First-principles data

## rhombohedral titanium indium nitride Ti3InN [R-3m], bismuth substitutional on titanium (BiTi), site fraction 1/21
DFT (LDA) results
remark: doubtful: it includes the strain energy of another functional's geometry
energy of substitution: 4.39 eV

## trigonal hafnium niobium aluminum carbide Hf3NbAl2C2 [P3m1], germanium substitutional on aluminum (GeAl) (next to 6 Al, 3 Hf and 3 Nb), site fraction 1/8
DFT-r2SCAN results
energy of substitution: -0.30 eV